Simulation summary

We ran r2SCAN+rVV10 on K$_2$RuBr$_2$Cl$_4$ in Fmmm and found that its distance to the next valence band of its spin is 0.52 eV.